First-principles data

Task: estimate the PBE+D3(BJ) result for Mo4S5Se3 [P3m1] (+1% biaxial strain in the (0001) plane).
Answer: lattice strain Δd/d0 of the (0001) planes -0.356 %

Q: What does r2SCAN give for AsIn2P [P3m1] (+2% biaxial strain parallel to (0001))?
A: The lattice strain Δd/d0 of the (0001) planes is -1.130 %.

Q: What does PBEsol give for W4Mo [R-3m] (-1% biaxial strain in the (0001) plane)?
A: The lattice strain Δd/d0 of the (0001) planes is 0.897 %.

Q: What does PBE+D3(BJ) give for Se2TaTe2W [P-6m2] (+1.5% biaxial strain parallel to (0001))?
A: The lattice strain Δd/d0 of the (0001) planes is -1.413 %.

Q: What does r2SCAN give for hafnium tungsten aluminum carbide (Hf2W2AlC3) [P-3m1] (-1.5% biaxial strain parallel to (0001))?
A: The lattice strain Δd/d0 of the (0001) planes is 0.976 %.

Task: estimate the PBE+D3(BJ) result for beta-gallium monosulfide (-1.5% biaxial strain parallel to (0001)).
Answer: lattice strain Δd/d0 of the (0001) planes 0.696 %

Q: What does PBEsol give for TaCo3 [R-3m] (+1.2% biaxial strain in the (0001) plane)?
A: The lattice strain Δd/d0 of the (0001) planes is -0.768 %.

Q: What does PBE give for BGaP2 [R3m] (-1% biaxial strain parallel to (0001))?
A: The lattice strain Δd/d0 of the (0001) planes is 0.333 %.

Q: What does PBEsol give for niobium vanadium nitride (NbVN2) [P-6] (+3% biaxial strain parallel to (0001))?
A: The lattice strain Δd/d0 of the (0001) planes is -0.897 %.

Q: What does PBEsol give for tin germanide (SnGe3) [P-3m1] (+4.5% biaxial strain parallel to (0001))?
A: The lattice strain Δd/d0 of the (0001) planes is -1.519 %.

Task: estimate the PBEsol result for CaCu5-type Cu5Sr (-2% biaxial strain parallel to (0001)).
Answer: lattice strain Δd/d0 of the (0001) planes 2.033 %

Q: What does PBE give for 21R-carborundum (+1.2% biaxial strain parallel to (0001))?
A: The lattice strain Δd/d0 of the (0001) planes is -0.223 %.